formula, case, functional, average AIM (Bader) charge of Gd [e], average AIM (Bader) charge of Hf [e], average AIM (Bader) charge of O [e]
polar orthorhombic (Pca21) HfO2 with Gd on 6.25% of the cation sites and compensating vacancies on 1.56% of the O sites, "film constrained in plane to the (001) net of the polar phase, biaxially strained by -3%, own lowest-energy orientation, alloy modeled by one Hf30Gd2O63 SQS", r2SCAN+rVV10, 2.19, 2.72, -1.36